Simulation summary

Calculations on a thin (100)-oriented layer of Ta3V2C5 (approximately 9 Å thick, {211} in cubic notation) with HSE yield a calculated band gap of 0.00 eV.